Simulation summary

Within SevenNet-l3i5 (machine-learned potential), orthorhombic KSrBr3 (No. 63) (remark: without LO-TO splitting) is found to have a highest optical phonon frequency at Γ of 140 cm-1.

Within PET-OMAD-S (machine-learned potential), VWTaC3 (P3m1) (remark: without LO-TO splitting) is found to have a highest optical phonon frequency at Γ of 691 cm-1.

cubic Ba2IrO6 (No. 225) was studied in SevenNet-l3i5 (machine-learned potential) (remark: without LO-TO splitting), where its highest optical phonon frequency at Γ equals 671 cm-1.

Ba3MnSb2O6 (P-3m1) was studied in r2SCAN (remark: without LO-TO splitting), where its highest optical phonon frequency at Γ equals 568 cm-1.

hexagonal Y3FeAl3Sn2 (No. 189) was studied in PBEsol (remark: without LO-TO splitting), where its highest optical phonon frequency at Γ equals 348 cm-1.

monoclinic Sc6Se5S (No. 12) was studied in SevenNet-l3i5 (machine-learned potential) (remark: without LO-TO splitting), where its highest optical phonon frequency at Γ equals 349 cm-1.

Within PBEsol, hexagonal ZrCuGa (No. 187) (remark: without LO-TO splitting) is found to have a highest optical phonon frequency at Γ of 256 cm-1.

Within PET-OMat-S (machine-learned potential), hexagonal YPt2Ge (No. 194) (remark: without LO-TO splitting) is found to have a highest optical phonon frequency at Γ of 173 cm-1.

Within PET-OMAD-S (machine-learned potential), tetragonal Ti5Ru4Rh (No. 123) (remark: without LO-TO splitting) is found to have a highest optical phonon frequency at Γ of 367 cm-1.

tetragonal PdAuAgCu (No. 99) was studied in PET-MAD-S 1.6 (machine-learned potential) (remark: without LO-TO splitting), where its highest optical phonon frequency at Γ equals 206 cm-1.

Within SevenNet-l3i5 (machine-learned potential), NbPt8 (I4/mmm) (remark: without LO-TO splitting) is found to have a highest optical phonon frequency at Γ of 206 cm-1.

tetragonal SrMgGaGe2 (No. 119) was studied in PBEsol (remark: without LO-TO splitting), where its highest optical phonon frequency at Γ equals 256 cm-1.

tetragonal ScNi2Cu4 (No. 139) was studied in PBEsol (remark: without LO-TO splitting), where its highest optical phonon frequency at Γ equals 329 cm-1.

Within PBEsol, orthorhombic Mg2HgZn2Te5 (No. 44) (remark: without LO-TO splitting) is found to have a highest optical phonon frequency at Γ of 269 cm-1.

Within PBEsol, rhombohedral Ru3Co2Ni2 (No. 166) (remark: without LO-TO splitting) is found to have a highest optical phonon frequency at Γ of 277 cm-1.

tetragonal YCu4As2 (No. 136) was studied in PBEsol (remark: without LO-TO splitting), where its highest optical phonon frequency at Γ equals 247 cm-1.

tetragonal Hf2CoGe2 (No. 127) was studied in PBEsol (remark: without LO-TO splitting), where its highest optical phonon frequency at Γ equals 281 cm-1.

tetragonal MnNi2Cu (No. 139) was studied in PET-OMat-S (machine-learned potential) (remark: without LO-TO splitting), where its highest optical phonon frequency at Γ equals 268 cm-1.

ZrNb2C2 (Immm) was studied in PET-OMAD-S (machine-learned potential) (remark: without LO-TO splitting), where its highest optical phonon frequency at Γ equals 644 cm-1.

Within PBEsol, Ti3S (Cmcm) (remark: without LO-TO splitting) is found to have a highest optical phonon frequency at Γ of 393 cm-1.

orthorhombic Ta11Nb (No. 65) was studied in PBEsol (remark: without LO-TO splitting), where its highest optical phonon frequency at Γ equals 195 cm-1.

tetragonal Sc5Ir4In (No. 123) was studied in PET-OMat-S (machine-learned potential) (remark: without LO-TO splitting), where its highest optical phonon frequency at Γ equals 340 cm-1.

monoclinic ScTaO4 (No. 10) was studied in MACE-MPA-0+D3(BJ) (machine-learned potential) (remark: without LO-TO splitting), where its highest optical phonon frequency at Γ equals 699 cm-1.

tetragonal Cs2AgAuCl2Br4 (No. 139) was studied in PET-OMat-S+D3(BJ) (machine-learned potential) (remark: without LO-TO splitting), where its highest optical phonon frequency at Γ equals 294 cm-1.